Calculated properties

MgZn2Te3 (Cc), temperature: 300 by Boltzmann equation in PBEsol → directionally averaged lattice thermal conductivity κl at room temperature from the phonon BTE with PBEsol force constants 9.98 W/m-K, lowest directional κL at room temperature from the PBEsol phonon Boltzmann transport equation 9.22 W/m-K, max/min anisotropy ratio of κ_lat at room temperature from Boltzmann transport calculations using the PBEsol functional 1.17, average fractional linewidth Γ/ω at room temperature from the phonon BTE with PBEsol force constants 1.20 %, κC/(κP + κC) at room temperature (PBEsol phonon BTE) 1.00 %
ScGe3Te6 (P-1), (001) surface by r2SCAN+rVV10 → surface energy σ 0.14 J m⁻²
ordered Sc1.5Al0.5N (P63/mmc) by PBEsol → net spin moment 0.00 μB per atom
ZrPtGa (P-62c) by r²SCAN → volume 17.6 Å3/atom
HfNiSi (Pnma), (112) surface, NM calculation by r²SCAN → surface energy σ 2.31 J m⁻²
Ga2S5 (C2/m) by rev-vdW-DF2 → net spin moment 0.00 μB per atom
magnesium orthosilicate (Mg2SiO4) (P-3m1) by r²SCAN → ΔEf -3.01 eV/atom [observed: Mg2SiO4 (forsterite, Pnma): formation enthalpy = -512.9 kcal/mol (298 K)]
ordered Mg0.75Hg0.25Te (I-42m) by r²SCAN → calculated Kane energy at the minimum direct band gap 9.04 eV